When a Zn atom (bonded to 4 O at 1.89 to 2.09 Å) in non-crystalline In–Ga–Zn oxide with [In]:[Ga]:[Zn] = 2:1:2 (melt-quench model no. 6, without defects) is calculated with r²SCAN with semicore states (remark: such values missed their lab check; a learned potential made the glass), the quadrupole coupling C_Q of ⁶⁷Zn is 21.7 MHz.
We ran rev-vdW-DF2 on MoOCl$_4$(a) → MoOCl$_3$(a) + Cl(a) on the Mo(321) surface with a preadsorbed chlorine density of 7.2 atoms/nm² (in-plane cell area 1.11 nm²) (remark: this method missed its lab check on clean surfaces' barriers; the saddle has no imaginary mode on a rigid slab; the layer rearranges into a higher form than its reference, and a lower one may exist; any barrier to entering the layer is left out) and found that its energy of the transition state relative to the gas-phase reactant is -2.71 eV.
We ran RPBE//rev-vdW-DF2 on the reaction RuCl2(CO)3* + AlH2* → RuCl(CO)3* + AlH2Cl* on the Al/Ru-terminated RuAl(110) surface (remark: this method puts whole depositions too far uphill) and found that its reaction energy (each species adsorbed separately) is -1.57 eV.
We ran r²SCAN on r²SCAN+rVV10 geometries on one He atom in a-GeO$_2$ (at one cell's bottleneck, in a ring of 8 Ge and 8 O atoms, centred 2.24 Å from the nearest atom of the undisturbed glass, closest contact He to O 2.38 Å) (remark: not checked against measurements; a learned potential made the glass) and found that its barrier to permeation (highest point of the easiest path through the glass, relative to the free gas) is 0.21 eV and its barrier to diffusion (highest point of the easiest path through the glass, relative to the lowest site) is 0.21 eV.
We ran CCSD(T)//ωB97X-D3(BJ) on the gas-phase dissociative ionization e⁻ + TiH(NHMe)3 → TiH(NHMe)2⁺ + NHMe + 2 e⁻ (remark: not checked against measurements) and found that its thermochemical threshold energy at 0 K is 10.35 eV.
When an In atom (neighbours O at 2.11, 2.14, 2.18, 2.20, 2.29 and 2.36 Å; nearest metal Ga at 2.96 Å) in non-crystalline In–Ga–Zn oxide with [In]:[Ga]:[Zn] = 3:2:1 (melt-quench model no. 5, without defects) is calculated with r²SCAN ΔSCF (remark: not checked against measurements; a learned potential made the glass), the core-level In 3d binding-energy shift (relative to its element's mean in the defect-free film) is 0.07 eV.
When interstitial Ru in 4H-SiC in P63mc (net spin 0 μB at charge +2 and 1 μB at charge +1) is calculated with DD-r²SCAN (remark: such values missed their lab check), the vertical emission energy if radiative (electron capture at charge +2) is 0.99 eV, the vertical photoionization energy (electron release from charge +1) is 1.75 eV, the vertical emission energy if radiative (hole capture at charge +1) is 1.75 eV and the vertical photoionization energy (hole release from charge +2) is 2.51 eV.
We ran r2SCAN on an In atom (bonded to 5 O; 2.76 Å from the defect) at an O vacancy holding one H (charge +1; as H on metal; the missing O was bonded to 1 In and 2 Ga; nearest metals Ga at 1.9 Å, Ga at 2.2 Å, In at 2.8 Å, In at 3.4 Å and In at 3.5 Å) in non-crystalline In–Ga–Zn oxide with [In]:[Ga]:[Zn] = 3:1:1 (remark: not checked against measurements; a learned potential made the glass; without the cell's charged background, about 0.2 eV higher per unit of positive charge; with the core hole its sign may differ) and found that its initial-state In 1s binding-energy shift (relative to its element's mean in the defect-free film) is -0.03 eV and its initial-state In 1s binding-energy shift (relative to the same atom without the defect) is 0.23 eV.
We ran HSE06 on Sc on Hf's site next to interstitial H in HfO2 in Pca21 (charge -1, spin 1/2, about C1 symmetry, nucleus: O with 1 H at 1.03 Å, 1 Sc at 2.14 Å and 2 Hf at 2.18 to 2.30 Å, 1.03 Å from the atom with the most spin) (remark: this charge is never the stable one; the electron may be partly the host's own) and found that its isotropic ¹⁷O hyperfine coupling a is -95.6 MHz, its axial ¹⁷O hyperfine coupling b (A∥ = a + 2b) is -15.6 MHz, its quadrupole coupling eQVzz/h of ¹⁷O is -5.70 MHz, its field-gradient asymmetry η is 0.12, its net spin on the atom (in its Voronoi cell) is 0.094 electrons and its net s spin on the atom (in its PAW sphere) is 0.010 electrons.
We ran DD-PBE0 on interstitial H in amorphous In-Ga-Mg oxide (In:Ga:Mg = 1:1:1) (mean over samples, Fermi level at the conduction band minimum, against ½H2) (remark: a learned potential made the glass; the activation energy is too high, to judge by measurements on In-Ga-Zn oxides) and found that its lowest formation energy plus long-range migration barrier (charge +1) is 1.18 eV.
When cleavage on the (110) plane of AlN in F-43m is calculated with r2SCAN (remark: this method missed its lab check; leaves out plastic flow and lattice trapping), the Griffith mode-I fracture toughness (lowest over the crack front's directions) is 1.26 MPa m^0.5 and the Griffith mode-I fracture toughness (highest over the crack front's directions) is 1.42 MPa m^0.5.
We ran PBEsol on r²SCAN geometries on a Ge dopant on an Al site in purple gold in Fm-3m, No. 225 (rich limits from the elemental reference phases or the onset of spontaneous vacancy formation, neglecting secondary compound phases) (remark: not checked against measurements) and found that its solution energy (Au-rich, Ge from bulk Ge) is 0.14 eV and its solution energy (Al-rich, Ge from bulk Ge) is 0.82 eV.
When the etch step (*Si)(*SiH)2SiBr + HBr(g) → (*Si)(*SiH)SiBr2 + *SiH2 (HBr breaking the Si-Si chain bond) on hydrogen-terminated silicon (110) with one Si-H bond per top-layer atom (simulation cell of 1.25 nm²) is calculated with HSE06-D3(BJ)//r²SCAN+rVV10 (remark: not checked against measurements), the adsorption energy before reaction (negative if bound) is -0.26 eV and the reaction energy (from the separated reactants to the product) is 1.03 eV.
When a complex of O on a lattice site and Sn on a lattice site in diamond (carbon) (lowest-energy configuration for each charge state) is calculated with HSE06, the relaxation volume (charge -1, Fermi level at the valence band top) is 19.1 Å³, the relaxation volume (charge -1, Fermi level at the conduction band bottom) is 18.3 Å³, the slope of the formation energy with tensile biaxial strain in the (001) plane (charge -1, Fermi level at the valence band top, minimum over orientations) is -1070 meV/%, the slope of the formation energy with tensile biaxial strain in the (001) plane (charge -1, Fermi level at the valence band top, maximum over orientations) is -850 meV/%, the slope of the formation energy with tensile strain under uniaxial stress along [110] (charge -1, Fermi level at the valence band top, minimum over orientations) is -705 meV/% and the slope of the formation energy with tensile strain under uniaxial stress along [110] (charge -1, Fermi level at the valence band top, maximum over orientations) is -186 meV/%.
We ran HSE06 on r²SCAN geometries on an O atom (neighbours In at 2.08 Å (which has 5 O), In at 2.08 Å (6 O), Zn at 2.15 Å (5 O), In at 2.50 Å (5 O); 3.76 Å from the defect) at an O vacancy (charge 0; the missing O was bonded to 3 In and 1 Ga; nearest metals In at 1.7 Å, In at 2.3 Å, Ga at 2.5 Å, Ga at 2.8 Å and In at 2.8 Å) in non-crystalline In–Ga–Zn oxide with [In]:[Ga]:[Zn] = 2:3:1 (remark: such values missed their lab check; a learned potential made the glass) and found that its quadrupole coupling C_Q of ¹⁷O is 3.68 MHz and its field-gradient asymmetry η is 0.74.
When a Ti atom (bonded to 1 H at 1.97 Å, 1 C at 2.16 Å, 1 O at 2.29 Å and 3 Al at 2.64 to 3.20 Å; bonded to the added H; in the electrode's outer plane) at interstitial H (0.9 Å outside the electrode's outer plane) in a stack of Ti$_3$AlC(001)/a-HfO$_2$/Ti$_3$AlC(001) MIM structure is calculated with r²SCAN ΔSCF (remark: atoms' shifts narrowly missed their lab check; one small model of the interface; the stack's own moments are left out), the core-level Ti 2p3/2 binding energy (from the Fermi level, calibrated to one measured line) is 454.40 eV and the core-level Ti 2p binding-energy shift (relative to the mean line inside the electrode without the defect) is 0.18 eV.
When an Al atom (bonded to 5 O at 1.76 to 1.95 Å; 2.2 Å from the defect's centre; 0.9 Å into the amorphous Al2O3 from the interface) at an O vacancy with added H (charge +3; 1.2 Å into the amorphous HfO2 from the interface) in a stack of amorphous Al$_2$O$_3$ capped with amorphous HfO$_2$ is calculated with HSE06 (remark: one small model of the interface; includes a wider rearrangement of the stack; atoms move off their sites; the passivant doesn't stay bonded at the defect), the intrinsic-atomic-orbital (IAO) charge of Al (ground state) is 1.31 e.
We ran r²SCAN on HSE06 geometries on a complex of a Ca dopant on a Ga site and a Cl dopant on an O site in β-gallia (charge +1, spin 1/2, on the O site with 3 Ga at a mean 1.91 Å and the Ga site with 6 O at a mean 2.00 Å, about C1 symmetry, nucleus: Ca with 5 O at 2.11 to 2.36 Å and 1 Cl at 2.55 Å, part of the defect, 2.36 Å from the atom with the most spin) and found that its net spin on the atom (in its Voronoi cell) is -0.004 electrons.
We ran optB88-vdW//rev-vdW-DF2 on the reaction Al(CH3)3Cl* + WO2Cl* → Al(CH3)2Cl* + WO2(CH3)Cl* on W(110) (remark: this method puts whole depositions too far uphill; a bond is so stretched that an adsorbate may be little more than its pieces) and found that its reaction energy (each species adsorbed separately) is 0.07 eV.
We ran r2SCAN on an In atom (neighbours O at 2.08, 2.17, 2.22, 2.34 and 2.36 Å; H at 1.83 Å; nearest metal Zn at 2.91 Å; 1.83 Å from the defect) at interstitial H (charge -1; as H on metal; nearest metals In at 1.8 Å, In at 1.9 Å, Zn at 2.9 Å, Zn at 3.0 Å and Zn at 3.2 Å) in a-In-Zn-O (cation ratio In:Zn = 1:1) (remark: not checked against measurements; a learned potential made the glass; usually not the lowest form at this charge; without the cell's charged background, about 0.2 eV higher per unit of positive charge; with the core hole its sign may differ) and found that its initial-state In 1s binding-energy shift (relative to its element's mean in the defect-free film) is 0.00 eV and its initial-state In 1s binding-energy shift (relative to the same atom without the defect) is -0.21 eV.
We ran r2SCAN on a complex of a Hf dopant on a Zr site and a Si dopant on a Zr site in monoclinic zirconium oxide (net charge 0 e) and found that its Bader charge of O (one atom 2.9 Å from the defect's centre) is -1.31 e, its Bader charge of O (one atom 3.1 Å from the defect's centre, the lower in value of 2 sorts there) is -1.47 e, its Bader charge of O (one atom 3.1 Å from the defect's centre, the higher in value of 2 sorts there) is -1.30 e, its Bader charge of O (one atom 3.4 Å from the defect's centre) is -1.34 e, its Bader charge of O (one atom 3.8 Å from the defect's centre) is -1.35 e and its Bader charge of Zr (one atom 4.0 Å from the defect's centre) is 2.66 e.
When an In self-interstitial in zinc-blende indium(III) phosphide in F-43m, No. 216 (lowest-energy configuration for each charge state) is calculated with HSE06, the relaxation volume (charge +1, Fermi level at the valence band top) is 31.9 Å³, the relaxation volume (charge +1, Fermi level at the conduction band bottom) is 46.1 Å³, the slope of the formation energy with tensile biaxial strain in the (001) plane (charge +1, Fermi level at the valence band top) is -128 meV/% and the slope of the formation energy with tensile strain under uniaxial stress along [110] (charge +1, Fermi level at the valence band top) is -63 meV/%.
We ran rev-vdW-DF2 on WO$_2$Cl$_2$ adsorbed on Si-terminated tetragonal WSi$_2$(112) precovered with 4.8 CH$_3$ per nm² (in-plane cell area 1.24 nm²) (remark: this method missed its lab check on clean surfaces; the surface itself rearranges; the layer rearranges into a higher form than its reference, and a lower one may exist) and found that its adsorption energy (negative if bound) is -1.14 eV.
We ran r²SCAN with a full core hole on an O atom (of a hydroxyl; neighbours Ga at 2.06 Å (which has 5 O), Zn at 2.14 Å (5 O), In at 2.17 Å (6 O); H at 0.964 Å; 0.96 Å from the defect) at interstitial H (charge +1; as a hydroxyl; nearest metals Ga at 2.3 Å, In at 2.5 Å, Ga at 2.5 Å, Zn at 2.6 Å and Ga at 2.7 Å) in a-InGaZnO$_4$ obtained at a quenching rate of 270 K ps⁻¹ (broadening = 1 eV, energy calibrated to expt. ZnO peak) (remark: not checked against measurements; a learned potential made the glass) and found that its peak cross-section of the O K-edge absorption (1st of 3 peaks) is 1.61 Mb, its peak cross-section of the O K-edge absorption (2nd of 3 peaks) is 0.79 Mb and its peak cross-section of the O K-edge absorption (3rd of 3 peaks) is 0.63 Mb.
We ran HSE06+D3(BJ)//r²SCAN+rVV10 on a 2-atom Ta cluster on bare wurtzite ZnO(10-10) (lowest form found, including any reaction with the surface) (remark: the same calculation in r2SCAN+rVV10 missed its lab check; may include a change of the surface itself; it reacts with the surface, and a lower structure may well be missing; the program warned about an electronic state) and found that its binding energy per atom against isolated adatoms (positive if bound) is 0.16 eV.
When the band of the wag of CH2 bonded to two C (mixed with the C-C stretch of CH bonded to two C and Ru; bend of CH bonded to two C and Ru; one mode per cell) at the reacting site before the step O-H* + O-Ru(EtCp)* → (O)2Ru* + EtCpH (earlier: Ru(EtCp)(dmpd) binds at O-H and loses dmpd as Hdmpd; dmpd = 2,4-dimethylpentadienyl) on amorphous SiO$_2$ with a surface OH density of 4.1 nm⁻² (in-plane cell area of 1.5 nm²) is calculated with rev-vdW-DF2 (remark: not checked against measurements; one small patch, and a learned potential made the glass), the infrared intensity (per cell, field normal to the surface) is 0.0 km/mol.
We ran RPBE//rev-vdW-DF2 on the surface reaction H$_2$O(ads) + I(ads) → HI(ads) + OH(ads) on Co/Si-terminated CoSi$_2$(110) and found that its activation barrier from the separately adsorbed reactants is 0.68 eV.
When the reaction HfCpCl2* → HfCl2* + (Cp)* on Hf/N-terminated HfN(100) is calculated with harmonic transition-state theory on optB88-vdW//rev-vdW-DF2 (remark: the same calculation in rev-vdW-DF2 missed its lab check on barriers; a much lower path may exist; DFT didn't follow the whole path), the log10 of the forward rate constant in s⁻¹ (200 °C) is -0.2, the log10 of the forward rate constant in s⁻¹ (300 °C) is 2.1, the log10 of the forward rate constant in s⁻¹ (400 °C) is 3.6 and the log10 of the backward rate constant in s⁻¹ (300 °C, per site at unit coverages) is 3.5.
We ran r²SCAN+rVV10 on the reaction Si-O + HF → Si-F + H-O of one molecule with one Si-O bond in amorphous CaMgSi2O6 (at one 1.65 Å bond picked as typical, with the attacked Si bonded to 4 O, and the leaving O to 2 Si at an angle of 121° to the bond, in the product) (remark: a learned potential made the glass; other bonds change too) and found that its Bader charge of the attacked Si is 3.23 e, its Bader charge of the leaving O is -1.50 e, its Bader charge of the molecule's F is -0.87 e and its Bader charge of the transferred H is 0.66 e.
When an isolated [110] wire in vacuum, 0.96 nm in diameter, of zirconium trialuminide in I4/mmm, No. 139 (D0₂₃-type, 24 atoms per period along the axis, Al$_{18}$Zr$_6$) is calculated with RPBE on rescaled r²SCAN geometries (remark: functionals differ widely on its moments), the density of states at the Fermi level is 0.888 states/(eV atom).
When a complex of a C dopant on an Al site and a Mg dopant on an Al site in alpha-aluminium oxide (charge +1, spin 1/2, about C1 symmetry, nucleus: Al with 6 O at 1.82 to 1.99 Å, 1.82 Å from the atom with the most spin) is calculated with HSE06 (remark: the isotropic part lacks core polarization), the isotropic ²⁷Al hyperfine coupling a is -27.5 MHz and the axial ²⁷Al hyperfine coupling b (A∥ = a + 2b) is 1.39 MHz.
We ran ωB97M-V//r²SCAN+rVV10 on the reaction HfH* + 3 F* → Hf vacancy + HfHF3(g) at a top Hf atom (originally bonded to 6 F) on (-111) surface of HfF$_4$ (surface area of 1.78 nm² per cell) (remark: not checked against measurements) and found that its desorption energy of the etch product is 2.92 eV.